Simulation summary

chlorinated m-HfO2(-111) with 9.2 Cl/nm², reaction Hf* + Cl* + H2(g) → HfH* + HCl(g) at a top Hf atom (originally bonded to 4 O and 3 Cl), 1.31 nm² cell / RPBE//r2SCAN+rVV10 (remark: not checked against measurements; includes the strain of a crowded layer; may include a rearrangement of the surface) / ΔE of ligand uptake 0.10 eV
a-Al2O3 surface, F surface density 7.2 nm⁻², reaction Al(Me2amd)* + F* + H(Me2amd)(g) → Al(Me2amd)2* + HF(g) (Me2amd = N,N'-dimethylacetamidinate) at a top Al atom (originally bonded to 2 O and 2 F), 1.11 nm² cell / RPBE//r2SCAN+rVV10 (remark: not checked against measurements; crowded by its periodic images; one patch of a glass that a learned potential made; the surface is metastable, as it has a lower form) / ΔE of ligand uptake 1.51 eV